Formula	Space group	Method	Lowest optical phonon frequency at Γ (imaginary shown as negative) [cm-1]
Hg3STe2	Cmc21	DFT (PBEsol)	19.45
V$_5$CoPt$_4$	P4/mmm, No. 123	SevenNet-0 (machine-learned potential)	44.13
Zn$_2$Sn$_2$GeO$_8$	C2/m, No. 12	DFT (PBEsol)	85.83
Ti$_3$Ir$_2$Pd	P4/mmm, No. 123	PET-OMat-S (machine-learned potential)	62.71